Relaxed structures from a DFT study of In on As's site near the interface of HfO2 on In-terminated InAs(001)

They can include metastable forms and reference structures, such as a clean host or a free molecule. Learned potentials proposed many of the starting structures, and made any amorphous part.

A periodic cell (As39H2Hf42In49O95, charge +1, net moment 1 μB), relaxed in r2SCAN:
227
Lattice="12.2171 0 0 0 12.2171 0 -0.5656 0.4822 28.2393" pbc="T T T"
O 0.929 0.754 0.045
In 12.066 2.759 0.266
In 8.614 7.035 0.33
In 9.318 11.874 0.452
In 2.766 6.535 0.738
In 2.882 0.128 0.771
As 10.723 7.985 1.593
As 1.217 4.646 1.707
As 4.522 8.066 1.833
As 7.388 10.765 1.799
As 10.446 1.534 1.87
In 7.643 4.95 1.86
As 1.352 10.674 2.027
As 4.598 1.659 2.062
In 11.896 6.215 3.214
In 2.873 3.293 3.279
In 9.09 9.271 3.256
In 12.06 0.08 3.407
In 8.882 3.018 3.412
In 5.778 6.431 3.47
In 2.891 9.249 3.543
In 6.037 12.243 3.501
As 1.395 1.692 4.824
As 10.451 4.667 4.823
As 4.336 4.769 4.909
As 1.277 7.638 4.856
As 7.537 7.811 4.866
As 10.48 10.814 4.907
As 4.429 10.807 5.002
As 7.451 1.583 5.052
In 2.861 0.169 6.422
In 5.884 3.218 6.422
In 12.061 3.197 6.361
In 8.982 6.211 6.395
In 12.032 9.249 6.373
In 2.787 6.226 6.485
In 5.989 9.283 6.475
In 9.007 12.284 6.525
As 10.563 1.66 7.919
As 7.41 4.753 7.929
As 10.501 7.744 7.922
As 4.391 7.757 7.926
As 1.365 10.777 7.891
As 4.347 1.708 7.956
As 1.268 4.719 8.006
As 7.487 10.774 8.056
In 9.007 3.224 9.368
In -0.17 12.279 9.417
In 5.87 12.356 9.434
In 2.829 3.22 9.511
In 5.884 6.262 9.495
In 11.999 6.299 9.538
In 9.019 9.201 9.548
In 2.889 9.283 9.476
As 7.461 1.698 10.828
As 1.273 1.643 10.943
As 4.302 4.814 11.034
As 10.404 4.782 10.992
As 10.656 10.681 11.004
As 4.424 10.791 10.994
As 7.409 7.742 11.074
As 1.335 7.828 11.069
In 8.951 12.239 12.201
In 5.996 3.295 12.331
In 11.921 3.181 12.404
In 2.833 12.337 12.402
In 8.917 6.253 12.645
In 5.962 9.333 12.63
In 2.787 6.324 12.668
In -0.015 9.347 12.797
As 4.498 1.669 13.68
As 10.207 1.684 13.742
As 1.235 4.582 14.03
As 7.73 10.788 13.96
As 7.325 4.685 14.153
As 10.566 7.659 14.19
As 4.284 7.956 14.191
As 1.505 11.066 14.262
In 6.009 12.359 15.123
In 3.093 3.168 15.238
In 11.806 0.438 15.319
In 8.512 2.727 15.505
In 11.517 5.545 15.513
In 5.583 6.103 15.5
In 9.404 9.427 15.751
In 3.223 9.736 15.947
O 11.053 10.806 16.039
O 10.063 4.146 16.129
O 3.901 4.918 16.071
O 5.148 10.82 16.223
O 6.678 1.708 16.45
O 2.722 1.717 16.615
O -0.16 2.018 16.785
H 8.189 9.343 16.974
O 9.408 1.712 17.197
O 1.554 9.266 17.31
O 8.414 6.551 17.65
O 10.869 8.381 17.571
O 11.772 5.389 17.687
O 5.6 6.349 17.655
Hf -0.274 10.136 17.731
Hf 10.692 3.241 17.828
O 4.117 9.071 17.814
Hf 1.442 1.716 18.018
Hf 3.855 5.304 18.078
Hf 5.67 10.381 18.173
Hf 5.824 1.839 18.274
O 4.675 3.379 18.305
O 0.776 11.961 18.275
Hf 10.222 6.735 18.488
O 7.518 11.416 18.528
O 4.894 12.308 18.491
O 2.258 3.932 18.557
O 10.11 10.93 18.619
O 2.277 6.555 18.692
Hf 9.061 0.52 18.809
Hf 7.06 6.821 18.995
O 6.888 8.898 19.005
Hf 2.561 8.692 19.077
O 0.089 3.113 19.201
O 9.73 4.614 19.155
O 7.533 2.054 19.281
Hf 0.75 5.19 19.43
O 2.569 1.286 19.677
O 10.011 2.145 19.655
O 0.448 9.642 19.67
Hf 8.63 9.976 19.701
O 9.012 7.798 19.849
O 2.887 10.605 19.757
O 11.741 6.889 19.964
O 4.335 5.124 20.065
O 7.207 5.092 20.083
Hf 3.431 3.241 20.246
O 4.329 7.918 20.174
O 5.323 10.477 20.239
Hf 8.449 3.53 20.328
O 5.013 1.924 20.429
Hf 1.215 11.536 20.38
Hf 4.222 12.146 20.451
O 11.709 12.548 20.561
O 8.964 11.866 20.76
O 2.11 4.955 20.994
Hf 11.527 2.407 21.093
O 1.825 7.885 21.105
O 10.214 9.563 21.231
Hf -0.071 8.443 21.258
O -0.314 4.564 21.391
Hf 3.441 6.538 21.414
O 6.864 7.323 21.467
Hf 5.598 8.923 21.478
O 7.664 9.779 21.669
O 1.242 2.561 21.785
O 2.637 12.194 21.83
O 5.799 12.379 21.881
O 6.955 3.317 22.041
O 9.71 3.254 22
O 8.856 5.867 22.037
Hf 8.866 7.973 21.983
Hf 10.569 11.543 22.066
O 0.399 10.483 22.158
O 3.719 2.965 22.29
Hf 6.88 5.334 22.341
O 4.979 5.67 22.532
Hf 5.49 1.995 22.579
O 10.839 7.46 22.633
O 11.211 1.199 22.707
Hf 10.544 5.13 22.804
O 4.185 8.124 22.76
Hf 1.384 4.51 22.878
Hf 7.178 11.429 23.071
Hf 2.301 1.487 23.2
O 5.602 10.134 23.217
O 2.707 5.914 23.329
O 9.039 12.314 23.396
O 0.061 5.688 23.839
O 8.595 8.092 23.941
Hf 9.853 1.984 23.957
O 10.848 10.675 24.029
O 4.076 1.091 24.081
O 6.689 1.085 24.071
O 11.102 3.553 24.123
O 1.003 0.455 24.336
O 1.846 3.187 24.299
Hf 0.72 10.624 24.344
O 6.833 5.355 24.363
Hf 4.494 6.174 24.447
Hf 4.259 9.299 24.527
O 9.796 5.755 24.678
O 0.371 8.619 24.674
O 2.755 10.659 24.733
Hf 10.575 7.854 24.787
O 8.402 3.061 24.914
O 7.771 10.584 24.891
O 5.731 7.857 25.049
O 3.173 7.706 25.25
O 10.629 0.983 25.522
O 4.094 4.576 25.456
Hf 7.463 8.648 25.643
Hf 9.61 11.236 25.628
Hf 11.539 4.846 25.726
Hf 7.062 1.839 25.886
Hf 8.234 4.934 25.906
Hf 3.881 12.275 25.939
O 9.702 9.178 26.005
O 5.059 10.518 26.015
Hf 1.331 7.404 26.075
O 1.327 5.374 26.193
O 11.5 6.865 26.247
Hf 0.333 1.006 26.291
Hf 2.456 3.696 26.255
O 0.234 11.126 26.31
O 2.413 1.455 26.446
O 8.098 6.846 26.535
O 8.197 0.484 26.645
O 0.23 3.143 26.561
O 5.252 1.417 26.68
O 6.892 3.644 27.022
O 9.997 4.388 26.984
H 2.909 6.695 27.396
O 6.973 9.063 27.577
O 10.109 11.203 27.644
O 1.036 8.472 27.723
O 3.56 11.581 27.846
O 3.291 3.913 27.991
In 5.134 3.073 28.112
In -0.391 10.032 28.166
In 5.208 10.177 28.181

A periodic cell (As39H2Hf42In49O95, charge +2), relaxed in r2SCAN:
227
Lattice="12.2171 0 0 0 12.2171 0 -0.5656 0.4822 28.2393" pbc="T T T"
O 0.941 0.845 -0.001
In 0.368 9.731 0.051
In 12.077 2.773 0.248
In 3.187 0.685 0.45
In 9.321 11.946 0.48
In 2.797 6.578 0.801
As 1.304 4.6 1.726
As 4.614 8.111 1.803
As 10.943 8.113 1.785
As 10.419 1.642 1.89
As 7.41 10.837 1.864
As 1.688 11.066 1.894
In 6.459 3.882 2.086
As 4.777 1.771 2.273
In 12.013 6.129 3.262
In 9.079 9.335 3.283
In 12.119 0.12 3.352
In 2.888 3.206 3.398
In 8.875 3.142 3.489
In 5.836 6.582 3.531
In 2.928 9.382 3.459
In 6.057 12.261 3.673
As 1.362 7.701 4.792
As 1.365 1.683 4.909
As 10.482 4.697 4.866
As 4.438 4.792 4.883
As 7.612 7.838 4.917
As 10.567 10.836 4.883
As 7.568 1.587 5.142
As 4.458 10.769 5.083
In 12.065 3.201 6.423
In -0.122 9.255 6.361
In 2.888 0.165 6.459
In 5.952 3.214 6.454
In 9.029 6.225 6.458
In 2.867 6.3 6.452
In 6.032 9.281 6.547
In 9.128 12.269 6.571
As 10.563 7.769 7.931
As 1.398 10.768 7.916
As 4.38 1.721 7.962
As 10.612 1.665 7.994
As 1.336 4.765 7.965
As 7.45 4.762 7.964
As 4.437 7.757 7.976
As 7.556 10.783 8.075
In 9.032 3.226 9.41
In 5.909 12.363 9.434
In 2.855 3.239 9.499
In 5.918 6.249 9.537
In -0.161 6.306 9.537
In 2.916 9.283 9.507
In -0.121 12.265 9.46
In 9.066 9.198 9.573
As 7.482 1.696 10.847
As 1.319 1.655 10.947
As 10.453 4.792 10.992
As 10.692 10.674 11.032
As 4.463 10.797 10.997
As 4.321 4.805 11.051
As 7.448 7.74 11.087
As 1.365 7.825 11.09
In 8.978 12.235 12.207
In 6.011 3.284 12.346
In 11.951 3.176 12.406
In 2.864 12.335 12.404
In 5.982 9.32 12.632
In 8.954 6.246 12.652
In 2.807 6.311 12.683
In 0.01 9.333 12.821
As 4.517 1.658 13.693
As 10.23 1.685 13.737
As 1.254 4.571 14.041
As 7.745 10.782 13.955
As 7.347 4.68 14.151
As 10.587 7.649 14.205
As 4.302 7.945 14.191
As 1.526 11.063 14.261
In 6.017 12.332 15.121
In 3.098 3.144 15.246
In 11.815 0.421 15.312
In 8.52 2.714 15.494
In 11.528 5.527 15.514
In 5.596 6.086 15.492
In 9.39 9.426 15.726
In 3.222 9.715 15.94
O 11.062 10.782 16.024
O 10.071 4.129 16.128
O 3.912 4.901 16.065
O 5.155 10.787 16.214
O 6.686 1.685 16.441
O 2.746 1.695 16.633
O -0.145 2.002 16.779
H 8.21 9.311 16.982
O 9.42 1.684 17.173
O 1.549 9.244 17.304
O 5.596 6.336 17.646
O 8.411 6.529 17.636
O 10.876 8.351 17.586
O 11.775 5.362 17.691
Hf -0.284 10.104 17.716
Hf 10.697 3.213 17.819
O 4.108 9.04 17.81
Hf 1.447 1.692 18.019
Hf 3.85 5.297 18.063
Hf 5.66 10.353 18.163
Hf 5.816 1.807 18.253
O 4.69 3.37 18.309
O 0.77 11.94 18.283
O 2.264 3.914 18.547
Hf 10.215 6.703 18.482
O 7.506 11.389 18.513
O 4.879 12.276 18.476
O 10.103 10.904 18.596
O 2.27 6.535 18.698
Hf 9.054 0.494 18.778
Hf 7.058 6.801 18.979
O 6.877 8.871 19
O 9.721 4.585 19.144
Hf 2.554 8.67 19.068
O 0.092 3.083 19.204
O 7.528 2.024 19.251
Hf 0.746 5.154 19.425
O 10.001 2.114 19.636
O 2.571 1.289 19.688
O 0.44 9.612 19.669
Hf 8.622 9.952 19.681
O 2.871 10.586 19.736
O 8.995 7.762 19.851
O 11.725 6.851 19.968
O 4.34 5.125 20.053
O 7.208 5.081 20.083
Hf 3.471 3.222 20.214
O 4.303 7.905 20.192
O 5.303 10.446 20.234
Hf 8.434 3.498 20.303
O 5.034 1.881 20.408
Hf 1.185 11.496 20.367
Hf 4.205 12.118 20.433
O 11.691 12.514 20.569
O 8.965 11.839 20.729
O 2.113 4.908 20.991
Hf 11.5 2.372 21.089
O 1.804 7.845 21.127
Hf -0.091 8.402 21.241
O 10.191 9.533 21.212
O -0.323 4.539 21.383
Hf 3.428 6.505 21.41
O 6.84 7.304 21.474
Hf 5.589 8.905 21.482
O 7.643 9.767 21.656
O 1.185 2.513 21.841
O 2.608 12.138 21.811
O 5.765 12.321 21.891
O 9.686 3.243 21.977
O 6.942 3.297 22.015
Hf 8.841 7.966 21.974
O 8.832 5.868 22.07
Hf 10.527 11.509 22.059
O 0.345 10.452 22.174
O 3.704 2.91 22.255
Hf 6.858 5.307 22.312
O 4.951 5.609 22.53
Hf 5.485 1.952 22.562
O 10.819 7.46 22.639
O 11.139 1.175 22.691
Hf 10.53 5.11 22.792
O 4.18 8.053 22.782
Hf 1.37 4.457 22.853
Hf 7.154 11.425 23.097
Hf 2.286 1.408 23.181
O 5.624 10.051 23.269
O 2.711 5.832 23.36
O 9.024 12.261 23.371
O 0.061 5.646 23.825
Hf 9.774 1.97 23.93
O 4.079 1.024 24.01
O 6.733 1.108 24.045
O 8.574 8.155 23.95
O 11.048 3.54 24.12
O 10.757 10.527 24.091
O 0.905 0.425 24.275
O 1.929 3.153 24.285
Hf 0.668 10.598 24.313
O 6.764 5.4 24.353
Hf 4.487 6.172 24.435
Hf 4.169 9.262 24.513
O 9.801 5.815 24.654
O 0.371 8.593 24.688
O 2.692 10.617 24.678
Hf 10.56 7.902 24.755
O 8.388 3.112 24.859
O 7.757 10.612 24.926
O 5.632 7.797 25.08
O 3.114 7.666 25.263
O 10.566 0.942 25.5
Hf 7.328 8.682 25.559
Hf 11.492 4.872 25.707
Hf 9.579 11.239 25.703
O 4.077 4.717 25.772
Hf 7.018 1.89 25.92
Hf 8.213 4.972 25.867
Hf 3.938 12.251 25.905
O 5.025 10.412 26
Hf 1.291 7.413 26.119
O 9.617 9.106 26.139
Hf 2.299 3.634 26.211
O 1.276 5.381 26.244
Hf 0.271 0.956 26.261
O 2.339 1.321 26.326
O 11.452 6.907 26.252
O 0.185 11.11 26.307
O 5.241 1.368 26.508
O 0.202 3.136 26.473
O 8.038 6.886 26.575
O 8.189 0.521 26.683
O 6.876 3.743 26.867
O 9.976 4.423 26.967
H 2.952 6.583 27.487
O 7.125 9.227 27.506
In 4.959 4.394 27.729
O 10.103 11.172 27.719
O 1.069 8.482 27.777
O 3.689 11.706 27.866
O 3.081 3.288 27.963
In 8.892 8.157 28.032
In 5.311 10.274 28.18

A periodic cell (As39H2Hf42In49O95, charge +2), relaxed in r2SCAN:
227
Lattice="12.2171 0 0 0 12.2171 0 -0.5656 0.4822 28.2393" pbc="T T T"
In 12.038 2.803 0.164
In 5.316 2.157 0.428
In 8.42 6.779 0.416
In 9.193 11.956 0.42
In 7.292 4.11 0.704
In 2.665 6.528 0.758
In 2.536 11.932 0.77
As 10.507 7.873 1.562
As 1.118 4.643 1.703
As 10.396 1.605 1.802
As 4.442 8.063 1.828
As 7.298 10.809 1.785
As 0.937 10.332 1.971
As 3.974 1.169 2.343
In 11.809 6.224 3.186
In 8.985 9.283 3.204
In 2.668 3.223 3.302
In 11.977 12.232 3.362
In 2.744 9.256 3.524
In 9.071 2.873 3.641
In 5.589 6.6 3.631
In 5.88 12.131 3.558
As 4.283 4.689 4.83
As 1.215 1.646 4.873
As 10.395 4.725 4.874
As 1.19 7.598 4.859
As 7.493 7.816 4.883
As 10.373 10.792 4.887
As 7.306 1.58 5.003
As 4.314 10.696 5.08
In 2.761 0.142 6.427
In 11.944 3.147 6.434
In 2.729 6.174 6.447
In 11.95 9.235 6.362
In 5.808 3.222 6.459
In 8.88 6.21 6.462
In 5.895 9.211 6.545
In 8.904 12.258 6.506
As 10.437 1.616 7.947
As 4.267 1.685 7.942
As 10.441 7.738 7.93
As 1.282 10.747 7.895
As 1.211 4.692 7.994
As 7.335 4.73 7.968
As 4.303 7.676 7.954
As 7.403 10.756 8.052
In 8.941 3.207 9.416
In 11.978 12.256 9.427
In 5.803 12.351 9.439
In 2.773 3.204 9.52
In 5.818 6.238 9.546
In 11.959 6.293 9.54
In 2.823 9.259 9.477
In 8.968 9.203 9.559
As 7.396 1.675 10.846
As 1.221 1.624 10.935
As 10.373 4.773 10.993
As 10.606 10.667 11.018
As 4.372 10.769 10.981
As 4.245 4.783 11.06
As 7.365 7.737 11.076
As 1.288 7.812 11.08
In 8.901 12.224 12.218
In 11.9 3.179 12.414
In 5.956 3.282 12.357
In 2.799 12.329 12.394
In 8.894 6.259 12.645
In 5.938 9.346 12.634
In 2.753 6.321 12.685
In -0.038 9.353 12.812
As 4.467 1.647 13.687
As 10.194 1.669 13.73
As 1.229 4.57 14.04
As 7.721 10.758 13.981
As 7.321 4.681 14.144
As 10.552 7.657 14.186
As 4.269 7.955 14.185
As 1.5 11.06 14.265
In 6.013 12.357 15.114
In 11.808 0.447 15.316
In 3.106 3.181 15.252
In 8.534 2.737 15.499
In 11.528 5.567 15.516
In 5.601 6.121 15.488
In 9.451 9.393 15.814
In 3.253 9.739 15.955
O 11.08 10.807 16.041
O 10.086 4.156 16.121
O 3.929 4.929 16.072
O 5.155 10.831 16.235
O 6.703 1.714 16.425
O 2.792 1.731 16.642
O -0.108 2.028 16.768
H 8.176 9.364 16.971
O 9.459 1.717 17.169
O 1.599 9.278 17.314
O 5.652 6.372 17.642
O 10.901 8.393 17.56
O 11.811 5.406 17.685
O 8.46 6.594 17.653
Hf -0.227 10.155 17.732
Hf 10.739 3.25 17.81
O 4.167 9.066 17.821
Hf 1.486 1.718 18.021
Hf 3.906 5.334 18.076
Hf 5.701 10.398 18.183
Hf 5.861 1.846 18.253
O 4.734 3.404 18.316
O 0.823 11.969 18.268
Hf 10.264 6.755 18.509
O 7.553 11.433 18.518
O 4.931 12.32 18.497
O 2.318 3.955 18.558
O 10.145 10.927 18.608
O 2.332 6.579 18.694
Hf 9.102 0.527 18.779
Hf 7.104 6.86 18.99
O 6.933 8.924 19.024
O 9.769 4.629 19.136
Hf 2.614 8.711 19.084
O 7.576 2.068 19.241
O 0.143 3.123 19.178
Hf 0.806 5.202 19.42
O 10.057 2.156 19.627
O 2.616 1.309 19.687
O 0.501 9.662 19.664
Hf 8.665 10.005 19.724
O 2.945 10.628 19.751
O 9.054 7.82 19.88
O 11.795 6.909 19.962
O 7.276 5.137 20.095
O 4.402 5.159 20.059
Hf 3.505 3.264 20.229
O 4.387 7.953 20.204
Hf 8.491 3.535 20.293
O 5.381 10.507 20.26
O 5.076 1.935 20.431
Hf 1.273 11.551 20.386
Hf 4.28 12.171 20.466
O 11.774 0.353 20.553
O 9.026 11.903 20.729
O 2.183 4.967 20.985
Hf 11.576 2.424 21.071
O 1.878 7.902 21.111
Hf -0.017 8.467 21.247
O 10.255 9.591 21.223
O -0.242 4.579 21.348
Hf 3.499 6.561 21.425
O 6.917 7.375 21.507
Hf 5.647 8.964 21.515
O 7.708 9.835 21.724
O 1.274 2.561 21.805
O 2.7 12.201 21.84
O 5.856 12.403 21.925
O 7.006 3.333 22.023
O 9.752 3.308 21.954
Hf 8.91 8.036 22.031
Hf 10.597 11.568 22.044
O 8.908 5.939 22.082
O 0.449 10.501 22.145
O 3.765 2.974 22.286
Hf 6.937 5.364 22.293
O 5.039 5.683 22.523
Hf 5.544 2.026 22.591
O 10.905 7.505 22.625
O 11.189 1.231 22.672
Hf 10.623 5.172 22.748
O 4.237 8.144 22.797
Hf 1.473 4.508 22.862
Hf 2.349 1.493 23.208
Hf 7.183 11.475 23.191
O 2.79 5.915 23.346
O 5.634 10.164 23.269
O 9.057 12.325 23.41
O 0.149 5.699 23.785
Hf 9.831 2.04 23.908
O 8.716 8.197 24.023
O 10.867 10.655 23.979
O 4.118 1.114 24.119
O 6.703 1.137 24.142
O 11.127 3.583 24.077
O 0.996 0.464 24.278
O 1.897 3.194 24.304
O 6.884 5.45 24.332
Hf 0.746 10.645 24.315
Hf 4.594 6.191 24.449
O 9.925 5.826 24.628
Hf 4.289 9.331 24.561
O 0.484 8.627 24.651
O 8.388 3.139 24.806
Hf 10.694 7.898 24.767
O 2.778 10.683 24.773
O 7.857 10.599 25.011
O 5.814 7.906 25.06
O 3.281 7.707 25.303
O 10.626 1.056 25.481
O 4.195 4.612 25.501
Hf 9.7 11.325 25.604
Hf 11.662 4.858 25.658
Hf 7.501 8.65 25.726
Hf 8.37 5.021 25.766
Hf 7.021 2.027 25.944
O 5.103 10.551 26.05
Hf 3.924 12.328 25.979
Hf 1.42 7.406 26.064
O 10.023 9.252 26.119
Hf 0.342 1.048 26.232
O 1.435 5.378 26.154
O 11.603 6.864 26.211
O 0.098 11.156 26.239
Hf 2.566 3.695 26.26
O 2.412 1.429 26.396
O 0.303 3.157 26.53
O 8.183 0.686 26.644
O 8.212 6.887 26.551
O 5.245 1.496 26.81
O 10.119 4.407 26.924
O 7.182 3.844 26.986
H 2.909 6.703 27.459
O 0.999 8.469 27.705
O 6.891 8.924 27.662
O 9.983 11.284 27.652
O 3.492 11.536 27.849
In 11.479 9.768 27.874
O 3.166 3.789 28.087
O 0.246 1.204 28.227
In 5.179 10.149 28.181

A periodic cell (As39H2Hf42In49O95, charge +2), relaxed in r2SCAN:
227
Lattice="12.2171 0 0 0 12.2171 0 -0.5656 0.4822 28.2393" pbc="T T T"
O 1.072 0.784 0.017
In 0.413 9.693 0.033
In 0.125 2.679 0.417
In 3.265 0.659 0.464
In 9.363 11.965 0.467
In 2.935 6.498 0.687
As 10.981 8.078 1.728
As 1.43 4.605 1.768
As 4.624 8.116 1.787
As 7.457 10.837 1.847
As 10.498 1.617 1.894
As 1.736 11.009 1.9
In 6.565 3.841 2.037
As 4.857 1.744 2.27
In 12.059 6.114 3.249
In 9.126 9.32 3.256
In -0.057 0.06 3.358
In 2.989 3.175 3.435
In 8.916 3.117 3.47
In 5.878 6.556 3.459
In 2.947 9.334 3.478
In 6.119 12.231 3.683
As 10.53 4.67 4.847
As 1.393 7.661 4.809
As 1.414 1.649 4.894
As 4.52 4.78 4.888
As 7.649 7.807 4.874
As 10.6 10.798 4.889
As 7.627 1.559 5.147
As 4.495 10.742 5.072
In -0.108 3.174 6.405
In 9.066 6.203 6.431
In -0.091 9.223 6.371
In 2.928 0.137 6.456
In 6.011 3.184 6.458
In 2.916 6.259 6.452
In 6.074 9.246 6.524
In 9.16 12.233 6.58
As 10.582 7.744 7.93
As 1.426 10.75 7.915
As 10.645 1.647 7.984
As 4.414 1.702 7.956
As 1.366 4.738 7.96
As 7.491 4.752 7.96
As 4.469 7.74 7.969
As 7.579 10.75 8.073
In 9.064 3.208 9.404
In 5.934 12.339 9.429
In 2.881 3.215 9.497
In 5.945 6.231 9.532
In -0.137 6.282 9.53
In 2.942 9.263 9.503
In -0.095 12.249 9.457
In 9.086 9.173 9.577
As 7.501 1.683 10.839
As 1.336 1.641 10.948
As 4.337 4.794 11.045
As 10.47 4.781 10.992
As 10.705 10.665 11.029
As 4.478 10.784 10.997
As 7.46 7.726 11.093
As 1.379 7.813 11.084
In 8.992 12.227 12.209
In 6.021 3.269 12.338
In 11.963 3.164 12.404
In 2.876 12.32 12.406
In 5.989 9.309 12.635
In 8.966 6.232 12.654
In 2.818 6.3 12.679
In 0.016 9.322 12.817
As 4.522 1.652 13.693
As 10.228 1.689 13.74
As 1.254 4.568 14.04
As 7.745 10.781 13.955
As 7.34 4.677 14.149
As 10.588 7.648 14.207
As 4.298 7.945 14.194
As 1.519 11.063 14.261
In 6.018 12.331 15.128
In 3.096 3.139 15.241
In 11.809 0.43 15.319
In 8.509 2.719 15.496
In 11.526 5.525 15.514
In 5.585 6.082 15.494
In 9.381 9.425 15.727
In 3.204 9.721 15.94
O 11.046 10.795 16.025
O 10.057 4.14 16.129
O 3.9 4.897 16.065
O 5.142 10.792 16.217
O 6.666 1.688 16.453
O 2.72 1.701 16.634
O -0.169 2.018 16.789
H 8.199 9.325 16.982
O 9.397 1.701 17.183
O 1.521 9.258 17.308
O 5.566 6.346 17.647
O 8.385 6.541 17.63
O 10.849 8.366 17.583
O 11.754 5.375 17.693
Hf -0.31 10.119 17.721
Hf 10.674 3.23 17.827
O 4.076 9.058 17.816
Hf 1.424 1.714 18.023
Hf 3.821 5.301 18.062
Hf 5.632 10.367 18.168
Hf 5.791 1.817 18.261
O 4.658 3.375 18.315
O 0.74 11.959 18.289
Hf 10.19 6.714 18.476
O 7.478 11.405 18.52
O 4.848 12.288 18.485
O 2.233 3.923 18.55
O 10.076 10.921 18.603
O 2.242 6.546 18.707
Hf 9.026 0.511 18.787
Hf 7.031 6.813 18.972
O 6.85 8.885 18.993
O 9.698 4.604 19.15
Hf 2.52 8.687 19.074
O 0.061 3.108 19.22
O 7.5 2.037 19.262
Hf 0.719 5.174 19.433
O 9.973 2.132 19.648
O 2.54 1.303 19.694
O 0.407 9.625 19.673
Hf 8.592 9.968 19.682
O 2.836 10.599 19.749
O 8.969 7.776 19.845
O 4.303 5.135 20.049
O 11.696 6.867 19.965
O 7.176 5.086 20.068
Hf 3.436 3.235 20.227
O 4.261 7.922 20.197
O 5.269 10.456 20.239
Hf 8.412 3.512 20.312
O 4.998 1.893 20.419
Hf 1.151 11.516 20.368
Hf 4.17 12.129 20.441
O 11.659 12.539 20.58
O 8.931 11.854 20.737
O 2.08 4.916 21.002
Hf 11.47 2.396 21.103
O 1.761 7.857 21.14
Hf -0.134 8.417 21.244
O 10.155 9.549 21.227
O -0.351 4.571 21.417
Hf 3.387 6.518 21.407
O 6.8 7.31 21.451
Hf 5.556 8.917 21.485
O 7.605 9.775 21.647
O 1.157 2.536 21.846
O 2.568 12.16 21.818
O 5.729 12.327 21.898
O 6.913 3.303 22.006
O 9.664 3.263 21.994
Hf 8.797 7.968 21.962
O 8.788 5.866 22.067
Hf 10.494 11.536 22.067
O 0.312 10.47 22.166
O 3.673 2.922 22.273
Hf 6.81 5.312 22.286
O 4.9 5.605 22.504
Hf 5.457 1.961 22.568
O 10.768 7.449 22.628
O 11.11 1.201 22.706
Hf 10.489 5.129 22.819
O 4.147 8.054 22.785
Hf 1.325 4.484 22.874
Hf 7.124 11.44 23.101
Hf 2.258 1.433 23.189
O 5.607 10.042 23.286
O 2.673 5.849 23.371
O 8.988 12.293 23.375
O 0.032 5.671 23.895
O 8.512 8.18 23.935
O 4.051 1.024 24.003
Hf 9.751 1.988 23.959
O 6.691 1.118 24.055
O 10.738 10.59 24.095
O 11.007 3.566 24.163
O 0.879 0.423 24.277
O 1.85 3.166 24.302
O 6.677 5.404 24.323
Hf 0.646 10.606 24.287
Hf 4.486 6.139 24.428
Hf 4.145 9.23 24.522
O 9.742 5.839 24.644
O 0.285 8.592 24.601
Hf 10.474 7.887 24.744
O 2.667 10.586 24.665
O 8.335 3.125 24.852
O 7.727 10.65 24.93
O 5.608 7.779 25.082
O 3.11 7.62 25.308
O 10.573 0.952 25.51
Hf 7.272 8.726 25.557
O 4.043 4.662 25.727
Hf 9.554 11.263 25.701
Hf 11.409 4.868 25.778
Hf 6.978 1.909 25.933
Hf 8.143 4.988 25.869
Hf 3.919 12.231 25.881
Hf 1.213 7.388 25.962
O 5.023 10.383 25.991
O 9.573 9.128 26.119
Hf 2.276 3.636 26.22
Hf 0.283 0.938 26.262
O 2.341 1.333 26.279
O 1.257 5.398 26.346
O 11.382 6.924 26.255
O 0.228 11.092 26.314
O 5.229 1.307 26.523
O 0.156 3.133 26.547
O 7.984 6.918 26.545
O 8.19 0.56 26.683
O 6.783 3.773 26.855
O 9.842 4.496 26.931
O 7.116 9.241 27.513
O 1.209 8.354 27.672
O 10.139 11.189 27.699
In 4.864 4.49 27.765
H 3.554 6.168 27.807
O 3.664 11.669 27.841
O 3.06 3.267 27.971
In 8.882 8.146 28.002
In 5.312 10.28 28.185
